vacuum-separated ZrO2 (-111) slab containing 6 cation layers and constructed from the monoclinic structure (space group P21/c), unpassivated, 44 Å² cell containing 2 La_Zr and 1 oxygen vacancy, dopants in the second cation layer from the surface
functional: LDA on r2SCAN+rVV10 geometries
remark: not checked against measurements; includes a move of the O vacancy to the surface
energy of solution of lanthanum from hexagonal La2O3, forming monoclinic ZrO2: 0.276 eV per La
change in E_vac(dopant side) − E_vac(far side) due to doping: -0.04 eV

a free-standing (111) film of 6 cation layers cut from monoclinic (P21/c) HfO2, bare, doped with 2 La for Hf and 1 O vacancy per 49 Å² cell, dopants in the second cation layer
functional: r2SCAN on r2SCAN+rVV10 geometries
remark: not checked against measurements
energy of solution of lanthanum from hexagonal La2O3, forming monoclinic HfO2: 0.196 eV per La
change in E_vac(dopant side) − E_vac(far side) due to doping: -0.89 eV

a free-standing (010) film of 6 cation layers cut from polar orthorhombic (Pca21) Hf0.5Zr0.5O2, polar axis c, Hf and Zr in alternate planes, 2×1 cell, bare, doped with 2 La for Hf and 1 O vacancy per 53 Å² cell, dopants in the second cation layer
functional: one-shot HSE06 on r2SCAN+rVV10 orbitals and geometries
remark: not checked against measurements; includes a move of the O vacancy to the surface
energy of solution of lanthanum from hexagonal La2O3, forming monoclinic HfO2: -0.028 eV per La